Calculated properties

crystal, symmetry, method, volume per atom [Å3/atom]
Cs2LiTlCl6, Fm-3m, DFT (r2SCAN), 28.5